| crystal | symmetry | theory | remark | highest Γ-point phonon frequency [1/cm] |
|---|---|---|---|---|
| Li4OBr2 | #139 | PET-MAD-S 1.6 (machine-learned potential) | without LO-TO splitting | 532 |